Relaxed structures from a DFT study of an O vacancy near the interface of Al2O3 on As-terminated GaAs(001)

They can include metastable forms and reference structures, such as a clean host or a free molecule. Learned potentials proposed many of the starting structures, and made any amorphous part.

A periodic cell (Al56As56Ga48H4O77), relaxed in r2SCAN:
241
Lattice="11.3358 0 0 0 11.3358 0 -0.0883 -0.3394 31.3893" pbc="T T T"
As 9.63 3.469 0.05
As 3.641 3.529 0.268
As 1.126 6.532 0.271
As 7.539 7.303 0.313
As 0.873 0.399 0.381
H 0.059 5.476 0.506
As 10.325 10.019 0.554
As 4.857 10.149 0.738
As 6.566 0.585 0.923
Ga 8.578 5.278 1.404
Ga 11.164 2.517 1.628
Ga 2.706 5.269 1.697
Ga 5.381 2.675 1.759
Ga 0.038 8.065 1.816
Ga 5.898 8.174 1.88
Ga 2.757 11.015 1.89
Ga 8.577 10.936 2.083
As 7.076 3.967 3.011
As 4.239 6.735 3.055
As 9.843 6.674 3.128
As 1.319 3.846 3.159
As 4.127 1.161 3.289
As 9.94 1.157 3.3
As 1.443 9.48 3.256
As 7.146 9.532 3.456
Ga 5.652 5.322 4.504
Ga 8.414 2.566 4.585
Ga 11.274 5.289 4.567
Ga 2.87 8.066 4.625
Ga 0.005 10.966 4.64
Ga 2.714 2.538 4.69
Ga 8.55 8.038 4.724
Ga 5.607 11.032 4.67
As 7.054 1.112 6.035
As 4.23 3.944 6.006
As 9.858 3.918 6.039
As 1.399 6.676 6.009
As 4.218 9.554 6.046
As 1.377 1.048 6.087
As 7.031 6.675 6.053
As 9.941 9.54 6.063
Ga 5.624 2.516 7.441
Ga 0.021 8.117 7.449
Ga 8.482 10.983 7.436
Ga 11.27 2.471 7.458
Ga 2.813 5.31 7.466
Ga 8.456 5.296 7.486
Ga 5.647 8.145 7.454
Ga 2.809 10.967 7.487
As 4.239 1.076 8.866
As 9.878 1.052 8.887
As 1.382 3.877 8.866
As 7.041 3.886 8.895
As 4.224 6.742 8.88
As 9.901 6.73 8.858
As 1.399 9.531 8.888
As 7.07 9.563 8.862
Ga 2.807 2.471 10.294
Ga 8.458 2.469 10.306
Ga 5.645 5.333 10.296
Ga 11.295 5.297 10.278
Ga 2.814 8.139 10.321
Ga 8.489 8.139 10.284
Ga 11.296 10.936 10.287
Ga 5.667 11.003 10.282
As 1.39 1.016 11.673
As 7.087 1.045 11.745
As 4.231 3.922 11.698
As 9.841 3.928 11.707
As 1.386 6.687 11.707
As 7.086 6.724 11.723
As 9.87 9.54 11.733
As 4.242 9.593 11.688
Ga 11.251 2.431 13.007
Ga 5.685 2.536 13.096
Ga 11.27 8.067 13.108
Ga 5.687 8.201 13.075
Ga 2.831 10.985 13.138
Ga 2.803 5.295 13.157
Ga 8.45 5.315 13.234
Ga 8.49 10.959 13.211
As 1.36 3.75 14.427
As 9.951 1.073 14.537
As 4.261 1.161 14.483
As 4.289 6.801 14.496
As 1.383 9.472 14.463
As 7.032 9.525 14.621
As 7.04 3.863 14.668
As 9.915 6.707 14.662
Ga 11.242 5.019 15.906
Ga 2.843 8.174 15.932
Ga 0.117 10.963 15.902
Ga 5.65 11.109 15.924
Ga 2.796 2.47 15.979
Ga 5.47 5.261 15.992
Ga 8.529 2.406 16.082
Ga 8.572 8.233 16.107
As 1.929 6.051 17.008
As 9.571 10.159 17.149
As 3.706 10.178 17.198
As 1.849 0.602 17.39
As 3.701 4.319 17.43
As 7.087 6.632 17.449
As 7.021 1.023 17.549
As 10.151 3.548 17.493
H 5.922 2.111 17.703
H 1.457 6.282 18.429
Al 8.747 5.171 18.574
Al 10.002 9.848 19.425
Al 4.195 10.173 19.595
O 9.747 6.103 19.689
Al 6.556 7.122 19.715
O 10.886 8.339 19.943
O 5.282 0.26 20.113
O 8.357 10.105 20.118
O 8.167 4.354 20.152
O 2.229 7.518 20.232
O 2.489 10.366 20.164
Al 7.234 0.119 20.296
O 2.708 1.993 20.268
Al 1.443 0.588 20.42
O 5.463 3.258 20.425
O 5.125 6.309 20.437
Al 1.169 9.079 20.388
O -0.001 10.675 20.434
O 8.236 1.597 20.559
Al 4.426 1.793 20.57
O 0.239 1.982 20.609
O 0.368 4.652 20.627
Al 3.995 7.733 20.617
Al 7.231 3.07 20.813
O 2.847 4.681 20.798
Al 1.58 5.931 20.785
O 7.775 7.694 20.812
Al 1.533 3.281 20.941
Al 9.903 4.758 20.932
Al 9.628 7.418 20.927
Al 4.581 4.73 21.139
Al 9.968 1.66 21.285
Al 7.866 9.229 21.851
O 9.681 3.274 22.063
O 9.604 8.91 22.142
O 7.2 10.918 22.125
O 9.761 6.057 22.178
O 1.052 9.066 22.164
O 1.75 0.632 22.293
O 4.388 1.701 22.346
O 3.78 7.72 22.399
Al 10.925 10.142 22.384
O 10.12 0.418 22.513
O 1.338 6.38 22.507
O 7.002 2.909 22.593
O 4.857 4.561 22.848
O 1.48 3.456 22.889
Al 3.386 0.395 23.022
Al 2.093 7.929 22.988
O 4.122 10.244 22.979
O 6.683 8.521 23.151
Al 4.937 8.804 23.243
Al 5.446 2.594 23.449
Al 8.562 3.066 23.421
Al 1.34 1.817 23.58
Al 1.317 5.074 23.699
Al 7.513 0.226 23.754
Al 9.545 5.941 23.902
O 8.627 1.558 24.247
O 11.204 10.344 24.189
O 6.009 0.94 24.367
O 8.497 4.519 24.366
Al 10.043 0.42 24.541
O 2.739 1.143 24.502
O 8.755 7.399 24.45
O -0.041 1.817 24.616
Al 4.608 5.069 24.583
O 2.767 5.607 24.59
O 8.655 10.42 24.566
O 11.107 5.378 24.651
O 2.071 8.489 24.654
Al 6.741 7.67 24.81
O 4.946 3.328 24.941
O 4.932 8.239 24.921
O 6.292 5.939 25.022
Al 9.12 8.892 25.338
Al 0.786 9.52 25.385
Al 7.506 4.899 25.838
Al 3.494 9.001 25.791
Al 5.613 0.365 26.002
O 4.251 10.595 25.961
Al 2.854 0.548 26.187
O 7.571 8.522 26.259
O 10.734 8.749 26.282
Al -0.017 1.994 26.397
Al 2.74 6.034 26.376
O 1.905 10.354 26.391
O 10.302 0.524 26.507
O 4.16 5.047 26.489
Al 10.83 5.128 26.482
O 8.998 5.63 26.608
Al 4.734 3.39 26.719
O 4.465 1.521 26.837
O 1.71 1.879 26.821
O 6.993 0.06 26.932
O 10.619 3.476 26.969
O 6.563 3.833 26.955
O 1.145 5.615 26.964
O 3.173 7.687 26.959
Al 7.711 8.406 27.985
Al 11.122 8.689 28.1
Al 10.333 0.322 28.277
O 3.756 3.156 28.422
Al 8.841 5.664 28.389
O 7.424 6.74 28.489
Al 6.947 0.14 28.649
Al 1.736 2.37 28.566
O 9.409 8.607 28.611
Al 4.448 1.401 28.747
O 11.208 1.778 28.728
Al 6.821 3.574 28.73
O 10.556 5.523 28.671
O 1.047 7.627 28.678
O 0.196 10.345 28.663
Al 2.967 7.715 28.754
O 8.49 4.027 28.876
Al 1.053 5.746 28.902
O 5.146 -0.234 28.998
O 6.242 1.935 28.99
O 8.807 0.017 29.117
O 2.665 0.893 29.066
Al 10.548 3.543 29.07
O 1.07 3.903 29.148
O 2.918 5.904 29.073
O 7.111 9.536 29.225
O 4.849 7.794 29.286
O 5.668 4.861 29.39
O 2.949 9.434 29.372
Al 3.91 4.495 29.63
Al 1.754 10.748 29.554
Al 6.11 6.571 29.738
Al 4.764 9.55 29.737
Al 8.805 9.728 29.955
H 6.857 0.412 30.856

A periodic cell (Al56As56Ga48H4O77), relaxed in r2SCAN:
241
Lattice="11.3358 0 0 0 11.3358 0 -0.0883 -0.3394 31.3893" pbc="T T T"
As 9.629 3.477 0.044
As 3.652 3.538 0.261
As 1.12 6.533 0.262
As 7.543 7.308 0.307
As 0.875 0.4 0.378
H 0.054 5.476 0.496
As 10.323 10.023 0.546
As 4.857 10.151 0.736
As 6.565 0.586 0.925
Ga 8.574 5.28 1.403
Ga 11.161 2.516 1.624
Ga 2.706 5.27 1.691
Ga 5.382 2.676 1.762
Ga 0.035 8.067 1.811
Ga 5.899 8.174 1.876
Ga 2.757 11.015 1.89
Ga 8.576 10.935 2.083
As 7.077 3.967 3.014
As 4.239 6.735 3.054
As 9.843 6.673 3.127
As 1.318 3.845 3.155
As 4.125 1.161 3.291
As 9.939 1.156 3.299
As 1.442 9.478 3.254
As 7.145 9.53 3.455
Ga 5.65 5.32 4.507
Ga 8.413 2.563 4.59
Ga 11.273 5.286 4.569
Ga 2.869 8.064 4.627
Ga 0.004 10.964 4.642
Ga 2.712 2.537 4.692
Ga 8.549 8.035 4.726
Ga 5.606 11.028 4.673
As 7.053 1.107 6.04
As 4.228 3.94 6.008
As 9.858 3.914 6.045
As 1.398 6.672 6.013
As 1.375 1.045 6.09
As 7.031 6.671 6.057
As 4.216 9.549 6.051
As 9.94 9.536 6.065
Ga 5.621 2.511 7.447
Ga 8.48 10.976 7.442
Ga 11.268 2.464 7.466
Ga 2.812 5.305 7.472
Ga 8.453 5.291 7.495
Ga 0.018 8.112 7.456
Ga 5.644 8.138 7.462
Ga 2.805 10.962 7.495
As 9.876 1.042 8.896
As 4.236 1.07 8.874
As 1.382 3.87 8.873
As 7.036 3.88 8.904
As 4.222 6.734 8.89
As 9.902 6.722 8.867
As 1.396 9.523 8.897
As 7.069 9.554 8.869
Ga 2.805 2.465 10.306
Ga 8.455 2.46 10.314
Ga 5.639 5.323 10.313
Ga 11.297 5.288 10.29
Ga 2.808 8.128 10.332
Ga 8.486 8.127 10.295
Ga 11.29 10.924 10.302
Ga 5.665 10.993 10.288
As 1.384 1.01 11.683
As 4.224 3.912 11.722
As 9.84 3.918 11.715
As 1.388 6.672 11.726
As 7.087 6.709 11.738
As 4.239 9.582 11.694
As 7.084 1.034 11.751
As 9.867 9.521 11.751
Ga 11.245 2.424 13.021
Ga 5.685 2.52 13.111
Ga 11.264 8.039 13.13
Ga 5.68 8.185 13.083
Ga 2.825 10.974 13.142
Ga 2.801 5.286 13.194
Ga 8.479 10.943 13.22
Ga 8.452 5.295 13.253
As 4.252 1.148 14.489
As 9.947 1.055 14.546
As 1.339 3.738 14.464
As 4.309 6.781 14.523
As 1.383 9.455 14.463
As 7.023 9.51 14.625
As 7.04 3.845 14.685
As 9.905 6.684 14.699
Ga 2.849 8.166 15.931
Ga 0.118 10.944 15.902
Ga 5.617 11.071 15.925
Ga 2.803 2.463 15.994
Ga 11.231 4.999 15.972
Ga 5.531 5.278 16.048
Ga 8.511 2.368 16.09
Ga 8.536 8.208 16.132
As 1.937 6.044 17.022
As 9.58 10.127 17.145
As 3.684 10.163 17.216
As 1.837 0.593 17.391
As 3.714 4.314 17.438
As 7.004 0.977 17.543
As 7.086 6.677 17.509
As 10.139 3.455 17.569
H 5.92 2.074 17.719
H 1.498 6.304 18.446
Al 8.741 5.146 18.497
Al 9.981 9.801 19.418
Al 4.176 10.128 19.624
O 9.679 5.979 19.769
Al 6.864 6.443 19.937
O 10.884 8.281 19.936
O 7.554 4.707 20.047
O 5.261 0.239 20.101
O 8.323 10.085 20.091
Al 7.213 0.137 20.233
O 2.289 7.522 20.239
O 2.455 10.375 20.154
O 2.688 1.963 20.255
Al 1.412 0.579 20.387
O 5.378 3.205 20.423
Al 1.18 9.056 20.378
O -0.031 10.653 20.417
O 8.185 1.689 20.472
O 5.17 6.262 20.502
Al 4.394 1.74 20.576
O 0.226 2.008 20.591
O 0.488 4.677 20.584
Al 4.103 7.747 20.605
Al 7.144 3.152 20.755
O 2.889 4.643 20.809
Al 1.7 5.944 20.804
Al 1.58 3.265 20.929
O 7.821 7.593 20.876
Al 10.145 4.819 21.016
Al 9.649 7.419 20.979
Al 9.929 1.687 21.197
Al 4.59 4.693 21.16
Al 7.843 9.222 21.79
O 9.581 3.353 21.908
O 9.595 8.95 22.118
O 7.201 10.943 22.076
O 9.914 6.089 22.236
O 1.037 9.061 22.152
O 1.71 0.638 22.282
Al 10.921 10.183 22.346
O 4.356 1.678 22.354
O 3.813 7.702 22.398
O 10.097 0.469 22.452
O 6.97 2.938 22.543
O 1.399 6.378 22.513
O 1.461 3.472 22.879
O 4.854 4.517 22.868
Al 3.341 0.388 23.025
Al 2.125 7.957 22.966
O 4.049 10.224 23.024
O 6.685 8.556 23.137
Al 4.937 8.815 23.233
Al 5.419 2.607 23.432
Al 8.524 3.107 23.352
Al 1.315 1.828 23.567
Al 7.508 0.247 23.703
Al 1.349 5.089 23.72
Al 9.587 5.969 23.951
O 8.617 1.601 24.178
O 11.203 10.398 24.153
O 6.011 0.945 24.346
O 8.515 4.541 24.324
O 8.766 7.429 24.429
Al 10.026 0.46 24.519
O 2.707 1.157 24.497
O 8.655 10.463 24.546
O -0.068 1.86 24.598
Al 4.628 5.068 24.596
O 2.798 5.598 24.609
O 2.071 8.504 24.639
O 11.142 5.391 24.683
Al 6.745 7.69 24.793
O 4.945 8.253 24.916
O 4.967 3.325 24.953
O 6.309 5.948 24.998
Al 9.118 8.931 25.313
Al 0.785 9.552 25.346
Al 7.519 4.902 25.814
Al 3.498 9.015 25.772
Al 5.615 0.376 25.985
O 4.247 10.611 25.957
Al 2.85 0.564 26.183
O 7.578 8.546 26.238
O 10.736 8.781 26.25
Al -0.02 2.017 26.381
Al 2.775 6.04 26.39
O 1.894 10.374 26.372
O 10.295 0.553 26.491
O 4.203 5.063 26.501
Al 10.858 5.146 26.522
O 9.005 5.641 26.575
Al 4.754 3.396 26.727
O 4.467 1.531 26.833
O 1.704 1.898 26.816
O 6.991 0.072 26.923
O 6.59 3.842 26.947
O 3.187 7.704 26.95
O 10.619 3.489 26.978
O 1.186 5.611 26.975
Al 7.718 8.43 27.966
Al 11.134 8.71 28.072
Al 10.337 0.337 28.262
O 3.772 3.173 28.419
Al 8.845 5.689 28.359
O 7.432 6.763 28.469
Al 6.952 0.157 28.64
Al 1.724 2.381 28.565
O 10.569 5.557 28.611
O 9.419 8.627 28.585
O 0.202 10.363 28.647
Al 4.452 1.417 28.742
O 11.209 1.787 28.733
Al 6.84 3.591 28.725
O 1.057 7.646 28.662
Al 2.978 7.734 28.744
O 8.51 4.055 28.868
Al 1.069 5.763 28.905
O 5.153 -0.215 29.003
O 6.254 1.952 28.979
O 8.812 0.034 29.104
O 2.665 0.908 29.057
Al 10.543 3.549 29.062
O 1.064 3.918 29.149
O 2.933 5.923 29.074
O 7.121 9.551 29.214
O 4.859 7.813 29.276
O 5.686 4.877 29.379
O 2.955 9.452 29.364
Al 1.756 10.762 29.546
Al 3.929 4.509 29.627
Al 6.122 6.591 29.726
Al 4.769 9.566 29.734
Al 8.816 9.744 29.938
H 6.859 0.412 30.859

A periodic cell (Al56As56Ga48H4O77), relaxed in r2SCAN:
241
Lattice="11.3358 0 0 0 11.3358 0 -0.0883 -0.3394 31.3893" pbc="T T T"
As 9.632 3.474 0.04
As 3.636 3.531 0.269
As 1.117 6.53 0.259
As 7.544 7.318 0.309
As 0.87 0.408 0.379
H 0.053 5.474 0.503
As 10.326 10.026 0.558
As 4.855 10.161 0.738
As 6.565 0.594 0.918
Ga 8.582 5.289 1.397
Ga 11.161 2.53 1.628
Ga 2.704 5.279 1.69
Ga 5.38 2.682 1.757
Ga 0.037 8.073 1.807
Ga 5.897 8.188 1.877
Ga 2.754 11.027 1.888
Ga 8.575 10.947 2.081
As 7.072 3.983 2.999
As 4.233 6.75 3.043
As 9.841 6.687 3.119
As 1.314 3.862 3.152
As 1.438 9.491 3.247
As 4.121 1.175 3.283
As 9.933 1.172 3.292
As 7.141 9.547 3.451
Ga 5.646 5.339 4.494
Ga 8.407 2.585 4.576
Ga 11.269 5.305 4.562
Ga 2.866 8.082 4.617
Ga -0.002 10.98 4.63
Ga 2.708 2.554 4.683
Ga 8.546 8.052 4.716
Ga 5.601 11.048 4.664
As 7.044 1.134 6.022
As 9.847 3.938 6.028
As 4.22 3.965 5.992
As 1.389 6.696 5.998
As 7.021 6.694 6.04
As 4.207 9.574 6.034
As 1.365 1.067 6.074
As 9.931 9.56 6.051
Ga 5.613 2.539 7.429
Ga 11.257 2.491 7.446
Ga 0.01 8.138 7.439
Ga 5.636 8.167 7.442
Ga 8.47 11.005 7.423
Ga 2.803 5.332 7.454
Ga 8.444 5.318 7.475
Ga 2.796 10.989 7.475
As 4.222 1.102 8.848
As 1.367 3.901 8.847
As 9.885 6.755 8.843
As 7.054 9.591 8.846
As 9.861 1.077 8.872
As 7.024 3.913 8.881
As 4.208 6.77 8.864
As 1.383 9.556 8.873
Ga 2.793 2.5 10.279
Ga 8.439 2.494 10.292
Ga 11.279 5.321 10.26
Ga 5.629 5.365 10.28
Ga 2.795 8.165 10.308
Ga 8.471 8.168 10.269
Ga 5.647 11.029 10.266
Ga 11.278 10.961 10.271
As 1.373 1.043 11.649
As 7.058 1.077 11.726
As 4.209 3.961 11.678
As 9.819 3.96 11.685
As 1.365 6.713 11.688
As 7.062 6.762 11.706
As 4.222 9.62 11.672
As 9.85 9.568 11.716
Ga 11.233 2.461 12.976
Ga 5.662 2.581 13.078
Ga 2.785 5.333 13.145
Ga 11.246 8.087 13.091
Ga 5.66 8.231 13.071
Ga 2.811 11.016 13.117
Ga 8.425 5.354 13.21
Ga 8.455 10.983 13.186
As 1.332 3.789 14.396
As 1.366 9.493 14.434
As 9.915 1.109 14.487
As 4.227 1.21 14.452
As 4.264 6.834 14.501
As 7.012 3.919 14.642
As 9.878 6.745 14.648
As 7.003 9.56 14.611
Ga 0.061 10.985 15.828
Ga 5.637 -0.154 15.89
Ga 11.213 5.055 15.875
Ga 2.813 8.21 15.939
Ga 2.751 2.508 15.954
Ga 8.507 2.457 16.024
Ga 5.465 5.316 16.013
Ga 8.508 8.239 16.116
As 1.896 6.078 16.994
As 9.559 10.163 17.124
As 3.667 10.271 17.152
As 1.747 0.639 17.312
As 3.667 4.34 17.42
As 7.03 1.093 17.49
As 10.124 3.584 17.46
As 7.043 6.665 17.496
H 5.934 2.188 17.631
H 1.389 6.283 18.406
Al 8.71 5.195 18.559
Al 10.021 9.844 19.39
Al 3.981 10.669 19.517
O 9.712 6.107 19.688
Al 6.382 7.295 19.747
O 10.845 8.317 19.93
O 3.185 1.073 19.964
O 5.552 0.205 20.144
O 8.205 4.309 20.136
O 8.4 10.04 20.115
O 2.387 10.11 20.131
O 2.236 7.408 20.231
Al 7.35 0.063 20.353
Al 1.504 0.43 20.406
O 5.532 3.221 20.406
O 5.037 6.224 20.439
Al 1.128 8.906 20.391
O 8.347 1.551 20.539
O -0.057 10.696 20.465
Al 4.66 1.685 20.585
O 0.42 1.963 20.593
Al 4.006 7.761 20.58
O 0.314 4.698 20.679
Al 7.304 3.014 20.783
O 2.797 4.44 20.841
Al 1.633 5.858 20.809
O 7.728 7.671 20.83
Al 9.846 4.772 20.926
Al 9.568 7.407 20.92
Al 4.582 4.649 21.128
Al 1.334 3.361 21.173
Al 10.072 1.607 21.251
Al 7.857 9.182 21.879
O 9.758 3.231 22.036
O 9.722 6.046 22.188
O 9.591 8.873 22.169
O 1.004 8.989 22.165
O 7.304 10.899 22.165
O 1.829 0.687 22.264
O 4.411 1.763 22.335
O 3.763 7.759 22.377
Al 10.903 10.105 22.387
O 10.203 0.435 22.543
O 1.399 6.317 22.529
O 7.061 2.871 22.565
O 4.87 4.512 22.851
O 4.189 10.286 22.927
Al 3.451 0.432 23.017
O 1.41 3.443 23.002
Al 2.095 7.904 22.994
O 6.685 8.519 23.179
Al 4.938 8.811 23.223
Al 5.491 2.642 23.436
Al 8.624 3.03 23.401
Al 1.344 1.755 23.634
Al 7.544 0.214 23.79
Al 1.31 5.088 23.792
Al 9.53 5.933 23.914
O 11.233 10.327 24.191
O 8.661 1.543 24.266
O 6.027 0.936 24.362
O 8.507 4.483 24.352
O 2.769 1.119 24.511
O 8.741 7.383 24.471
Al 10.07 0.397 24.579
Al 4.625 5.057 24.597
O 2.791 5.591 24.627
O 8.688 10.407 24.6
O -0.022 1.783 24.674
O 11.096 5.403 24.687
O 2.078 8.474 24.657
Al 6.731 7.66 24.818
O 4.917 8.226 24.904
O 4.983 3.32 24.952
O 6.297 5.92 25.018
Al 9.118 8.87 25.36
Al 0.794 9.495 25.397
Al 7.511 4.866 25.827
Al 3.5 8.988 25.795
Al 5.624 0.361 25.998
O 4.266 10.582 25.958
Al 2.87 0.528 26.202
O 7.558 8.515 26.27
O 10.74 8.726 26.293
Al 2.772 6.015 26.419
O 1.921 10.332 26.396
O 10.307 0.488 26.533
Al -0.013 1.967 26.459
O 4.192 5.029 26.511
Al 10.828 5.132 26.528
O 8.982 5.611 26.602
Al 4.757 3.371 26.729
O 4.476 1.509 26.844
O 1.73 1.864 26.832
O 7.002 0.058 26.932
O 10.616 3.468 26.983
O 6.58 3.81 26.965
O 1.168 5.591 26.97
O 3.191 7.678 26.971
Al 7.705 8.396 27.994
Al 11.122 8.671 28.114
Al 10.334 0.29 28.3
O 3.754 3.142 28.432
Al 8.833 5.658 28.38
O 7.42 6.731 28.492
Al 1.769 2.37 28.575
O 10.561 5.535 28.618
O 9.405 8.597 28.617
Al 6.952 0.129 28.651
O 11.216 1.76 28.703
Al 6.833 3.563 28.741
O 1.057 7.615 28.68
O 0.205 10.324 28.677
Al 4.457 1.388 28.757
Al 2.975 7.709 28.765
O 8.501 4.024 28.881
Al 1.061 5.736 28.91
O 5.152 -0.246 28.993
O 6.247 1.926 28.997
O 8.805 -0.002 29.134
O 2.676 0.88 29.077
Al 10.547 3.523 29.055
O 1.064 3.892 29.148
O 2.928 5.891 29.065
O 7.102 9.524 29.23
O 4.85 7.782 29.296
O 5.677 4.849 29.396
O 2.956 9.425 29.381
Al 3.92 4.485 29.637
Al 1.761 10.738 29.567
Al 6.112 6.562 29.747
Al 4.775 9.541 29.742
Al 8.792 9.705 29.975
H 6.853 0.42 30.851

A periodic cell (Al56As56Ga48H4O77, charge -2), relaxed in r2SCAN:
241
Lattice="11.3358 0 0 0 11.3358 0 -0.0883 -0.3394 31.3893" pbc="T T T"
As 1.776 1.207 -0.002
As 9.631 3.419 0.054
As 1.123 6.566 0.269
As 7.496 7.185 0.267
As 10.293 10.152 0.432
As 3.9 3.875 0.471
H 0.097 5.492 0.573
As 4.953 10.158 0.713
As 6.625 0.63 0.892
Ga 0.022 2.423 1.42
Ga 8.618 5.261 1.392
Ga 11.262 8.238 1.633
Ga 2.923 11.25 1.704
Ga 5.523 2.735 1.813
Ga 2.748 5.461 1.792
Ga 5.964 8.2 1.86
Ga 8.635 10.926 1.991
As 1.492 9.654 3.031
As 1.345 3.9 3.103
As 7.177 4.026 3.07
As 9.903 6.74 3.073
As 4.29 6.874 3.122
As 10.019 1.196 3.183
As 4.24 1.231 3.301
As 7.199 9.58 3.431
Ga 8.561 2.607 4.544
Ga -0.006 5.36 4.506
Ga 5.704 5.4 4.502
Ga 2.876 8.282 4.533
Ga 0.076 11.037 4.521
Ga 2.764 2.619 4.626
Ga 8.617 8.092 4.673
Ga 5.69 11.089 4.654
As 1.454 6.795 5.933
As 1.426 1.114 6.034
As 7.151 1.176 6.005
As 4.277 4.006 5.984
As 9.938 3.995 6.027
As 7.094 6.752 6.043
As 10.017 9.613 6.003
As 4.259 9.655 6.038
Ga 0.003 2.536 7.417
Ga 5.69 2.574 7.393
Ga 2.858 5.411 7.397
Ga 0.07 8.188 7.399
Ga 5.687 8.218 7.417
Ga 8.558 11.04 7.39
Ga 8.511 5.357 7.457
Ga 2.849 11.061 7.457
As 4.29 1.155 8.846
As 1.439 3.96 8.829
As 9.953 6.8 8.834
As 7.123 9.632 8.832
As 9.938 1.116 8.863
As 7.088 3.948 8.874
As 4.269 6.811 8.856
As 1.442 9.601 8.862
Ga 0.004 5.359 10.244
Ga 5.712 11.066 10.246
Ga 8.505 2.524 10.273
Ga 2.856 2.553 10.261
Ga 5.684 5.393 10.266
Ga 2.853 8.206 10.287
Ga 8.53 8.201 10.251
Ga 0.004 10.997 10.261
As 1.433 1.084 11.648
As 7.128 1.103 11.725
As 4.271 3.988 11.691
As 9.883 3.987 11.685
As 1.425 6.75 11.687
As 7.127 6.785 11.703
As 9.906 9.599 11.717
As 4.283 9.655 11.667
Ga 11.283 2.483 12.987
Ga 5.722 2.587 13.075
Ga 2.831 5.357 13.14
Ga -0.033 8.121 13.087
Ga 5.721 8.256 13.053
Ga 2.862 11.044 13.11
Ga 8.485 5.368 13.208
Ga 8.52 11.01 13.191
As 1.383 3.808 14.415
As 1.409 9.532 14.448
As 9.976 1.122 14.526
As 4.292 1.212 14.465
As 4.319 6.86 14.483
As 7.057 9.579 14.614
As 7.072 3.915 14.651
As 9.945 6.761 14.652
Ga 11.26 5.066 15.903
Ga 2.867 8.229 15.916
Ga 0.144 11.021 15.896
Ga 5.665 11.159 15.92
Ga 2.819 2.516 15.953
Ga 5.495 5.309 15.971
Ga 8.544 2.447 16.071
Ga 8.599 8.285 16.095
As 1.957 6.098 16.991
As 3.71 10.239 17.202
As 9.6 10.204 17.158
As 1.87 0.667 17.382
As 3.727 4.361 17.41
As 7.117 6.659 17.435
As 10.161 3.585 17.49
As 7.025 1.072 17.551
H 5.928 2.164 17.693
H 1.508 6.337 18.413
Al 8.724 5.16 18.598
Al 9.944 9.856 19.447
Al 4.132 10.202 19.612
O 9.718 6.076 19.725
Al 6.493 7.154 19.67
O 10.808 8.339 19.948
O 8.283 10.09 20.114
O 5.241 0.279 20.151
O 8.127 4.326 20.171
O 2.419 10.364 20.2
Al 7.18 0.111 20.334
O 5.026 6.353 20.307
O 2.14 7.497 20.251
O 2.651 1.959 20.368
Al 1.091 9.065 20.414
Al 1.385 0.569 20.548
O 5.4 3.264 20.505
O 11.275 10.666 20.48
O 8.18 1.583 20.592
Al 3.915 7.76 20.597
Al 4.37 1.792 20.661
O 0.186 1.961 20.68
O 0.317 4.62 20.698
O 2.791 4.646 20.809
Al 1.533 5.899 20.842
O 7.708 7.669 20.806
Al 7.178 3.062 20.859
Al 9.57 7.399 20.945
Al 1.482 3.255 21.041
Al 9.854 4.736 20.978
Al 4.531 4.803 21.128
Al 9.911 1.629 21.339
Al 7.791 9.187 21.86
O 9.614 3.245 22.103
O 9.528 8.885 22.147
O 9.717 6.047 22.203
O 0.968 9.03 22.187
O 7.158 10.887 22.152
O 1.67 0.627 22.411
O 4.328 1.645 22.433
O 3.705 7.767 22.37
Al 10.844 10.111 22.437
O 10.025 0.375 22.55
O 6.952 2.839 22.638
O 1.317 6.338 22.561
O 4.822 5.009 22.782
O 1.449 3.426 22.986
Al 2.036 7.909 23.005
O 4.086 10.252 23.019
Al 3.287 0.359 23.148
O 6.613 8.504 23.16
Al 4.864 8.79 23.266
Al 5.53 2.261 23.534
Al 8.525 3.015 23.48
Al 7.528 0.112 23.799
Al 1.298 1.802 23.753
Al 1.3 5.059 23.793
Al 9.521 5.921 23.933
O 11.155 10.305 24.224
O 8.559 1.499 24.304
O 5.993 0.763 24.428
O 8.462 4.501 24.362
O 8.694 7.369 24.448
Al 4.599 5.107 24.506
O 8.636 10.34 24.617
Al 10.005 0.373 24.657
O 2.679 1.058 24.655
O 11.199 1.788 24.708
O 5.012 3.346 24.748
O 11.068 5.365 24.693
O 2.758 5.571 24.667
O 2.009 8.435 24.667
Al 6.665 7.659 24.828
O 4.864 8.246 24.941
O 6.25 5.938 25.079
Al 9.062 8.81 25.403
Al 0.704 9.426 25.41
Al 7.511 4.92 25.833
Al 3.395 8.961 25.861
Al 5.553 0.249 26.086
O 4.161 10.551 26.136
O 7.493 8.469 26.274
O 10.666 8.652 26.309
O 1.822 10.224 26.419
Al 2.706 0.486 26.463
Al 11.211 1.96 26.543
Al 4.909 3.313 26.508
O 4.158 4.863 26.513
Al 2.752 5.89 26.486
O 10.232 0.431 26.552
Al 10.785 5.103 26.554
O 8.963 5.657 26.608
O 4.546 1.586 26.82
O 1.614 1.979 26.82
O 6.644 3.731 26.86
O 6.965 -0.055 26.953
O 10.458 3.455 26.999
O 1.125 5.507 26.981
O 3.167 7.579 26.974
Al 7.612 8.316 28.001
Al 11.049 8.581 28.157
Al 10.264 0.185 28.34
Al 8.798 5.66 28.402
O 2.674 0.566 28.463
O 7.324 6.646 28.463
O 10.516 5.536 28.624
O 9.311 8.491 28.615
Al 6.924 0.079 28.674
Al 4.427 1.327 28.703
O 11.111 1.693 28.662
Al 1.739 2.286 28.651
O 3.531 2.918 28.742
Al 6.82 3.504 28.676
O 1.025 7.547 28.679
O 0.151 10.233 28.683
Al 2.952 7.619 28.776
O 6.238 1.881 28.942
O 8.459 4.014 28.871
Al 1.01 5.66 28.932
O 5.136 -0.273 29.031
O 2.884 5.781 29.001
O 8.719 -0.136 29.133
Al 10.463 3.47 29.07
O 0.951 3.825 29.159
O 5.61 4.733 29.239
O 6.969 9.411 29.24
O 4.809 7.666 29.307
O 2.979 9.323 29.376
Al 1.778 10.645 29.477
Al 3.879 4.407 29.662
Al 6.035 6.418 29.745
Al 4.825 9.45 29.72
Al 8.668 9.551 30.051
H 6.916 0.485 30.829
